MoPt7 intermetallic in I4/mmm by r²SCAN → theoretical band gap with spin-orbit coupling 0.00 eV
Ca2YPt2 intermetallic in P4/mbm by r²SCAN → theoretical band gap with spin-orbit coupling 0.00 eV